TASK on r2SCAN geometries gives 3C-SiC (F-43m) with N on 1.56% of the Si sites (7.6×10²⁰ cm⁻³) (periodic array of neutral dopants, at the undoped r2SCAN lattice, site symmetry 3m, no spin-orbit coupling) (remark: not checked against measurements) a total spin moment per impurity of 1 μ_B, an on-site magnetic moment of nitrogen of 0.24 μ_B and a mag. moment on the atoms bonded to N of 0.29 μ_B. LAK on r2SCAN geometries predicts that InGaZnO4 (R3m) with W on 25% of the In sites (3.1×10²¹ cm⁻³) (crystal with Ga and Zn in separate layers, periodic array of neutral dopants, at the undoped r2SCAN lattice, no spin-orbit coupling) (remark: not checked against measurements; dopant states pin the Fermi level, so the carrier count is an estimate) has a total spin moment per impurity of 2.85 μ_B, an on-site magnetic moment of tungsten of 2.20 μ_B and a mag. moment on the atoms bonded to W of 0.06 μ_B. TASK on r2SCAN geometries gives In2O3 (Ia-3) with W on 3.12% of the In sites (9.5×10²⁰ cm⁻³) (periodic array of neutral dopants, site beside 6 O, at the undoped r2SCAN lattice, site symmetry 2, no spin-orbit coupling) (remark: not checked against measurements; another form is close in energy, and other methods may prefer it) a total spin moment per impurity of 2.09 μ_B, an on-site magnetic moment of tungsten of 1.63 μ_B and a mag. moment on the atoms bonded to W of -0.09 μ_B. HSE06 on r2SCAN geometries gives SiGe:N (F-43m, [N] = 1.5×10²¹ cm⁻³, 6.25% of the Si sublattice) (ordered-alloy model without spin-orbit coupling, periodic arrangement of neutral dopant atoms, undoped bulk r2SCAN cell dimensions) (remark: not checked against measurements; its carriers are neither clearly free nor bound) a total spin moment per impurity of 0.49 μ_B, an on-site magnetic moment of nitrogen of 0.02 μ_B and a mag. moment on the atoms bonded to N of 0.09 μ_B.